Computed values

Q: What does harmonic transition-state theory on RPBE//rev-vdW-DF2 give for the bond scission of adsorbed CH₃Cl that gives CH₃* and Cl* on ruthenium (0001)?
A: The log10 kf(200 °C) in s⁻¹ is 3.8, the log10 kf(300 °C) in s⁻¹ is 5.4, the log10 kf(400 °C) in s⁻¹ is 6.5, the log10 kb (s⁻¹ per site, unit coverages) at 300 °C is -7.8 and the log₁₀ of the surface reaction probability per collision from the gas phase at 300 °C is -10.3.